First-principles data

| crystal | system | functional | remark | reaction energy relative to isolated adsorbed species, without coadsorbate interactions [eV] |
|---|---|---|---|---|
| reaction CHCHC(C)O* + O* → CCHC(C)O* + OH* on the Ru(10-15) surface | - | rev-vdW-DF2 | not checked against measurements | 0.03 |
| bond-breaking step MoOCl4* → MoOCl3* + Cl* on oxygen-precovered molybdenum (110), 5.3 O nm⁻² | 1.12 nm² surface supercell | optB88-vdW//rev-vdW-DF2 | this method puts whole depositions too far uphill; the layer rearranges into a higher form than its reference, and a lower one may exist; an adsorbed state may be short-lived; it may split as it lands | -0.88 |